{"formula": "loss of one H atom from adsorbed CH₃N(CH)CH₂ to the Mo(110) surface, leaving CH₃N(CH)CH* and H*", "xc": "RPBE//rev-vdW-DF2", "remark": "not checked against measurements", "reaction energy (each species adsorbed separately) [eV]": -0.35}
{"formula": "CH₃CCHCCH₂* → CH₃CCHCCH* + H* on Ni/Si-terminated NiSi(111)", "xc": "r2SCAN+rVV10//rev-vdW-DF2", "remark": "not checked against measurements", "reaction energy (each species adsorbed separately) [eV]": -0.39}
{"formula": "conversion of the ring species cyclo[CCHCH(O)CHCH]* to cyclo[CCCH(O)CHCH]* with release of H* onto Ru(10-11)", "xc": "rev-vdW-DF2", "remark": "not checked against measurements", "reaction energy (each species adsorbed separately) [eV]": 0.25}
{"formula": "otherwise H-covered 4H-SiC(0001)", "case": "reaction C2H5* → H* + C2H4(g) (β-hydride elimination; the group's β H atom goes to the Si atom that bore the alkyl) at two neighbouring top atoms (Si-C2H5 and Si-H), 0.98 nm² cell", "xc": "RPBE//r2SCAN+rVV10", "remark": "not checked against measurements", "reaction energy (to the separated products) [eV]": 0.73, "reaction energy (to the adsorbed products, before desorption) [eV]": 0.80, "desorption energy of the gaseous product [eV]": -0.07}